Simulation summary

Calculations on amorphous SiO2/HfO2 with an oxide layer of 50% Nb and 50% Tb with r2SCAN meta-GGA (remark: a learned potential made the glass) yield a gate threshold voltage shift of -0.138 V, a change in thickness on adding the layer of 2.98 Å and a relative energy per cation (crystalline oxide = 0) of -0.126 eV.
With r²SCAN+rVV10, we obtain for bilayer TaOI2 a work of adhesion (W_ad) of 0.251 J m-2, an interfacial shear stiffness of 16.9 GPa/nm and an interlayer gap measured between outermost atom centers of 2.86 Å.